Simulation summary

Formula, Space group, Theory, Bulk modulus B_0 [GPa]
In1 Pd2, No. 160, HSE06, 112
Hf2 Se4 Te2 Ti1, No. 12, rVV10, 31